Simulation summary

diffusion of F along the Σ9 (221)[1-10] symmetric tilt grain boundary of fcc Ir by DFT-PBEsol (remark: the same calculation in r2SCAN missed its lab check) → activation energy for migration of the F–vacancy pair on Ir sites along [1-10] 1.80 eV, activation energy for migration of the F–vacancy pair on Ir sites along [11-4] 2.22 eV, fluorine interstitial migration energy in the [1-10] direction 0.04 eV, fluorine interstitial migration energy in the [11-4] direction 3.09 eV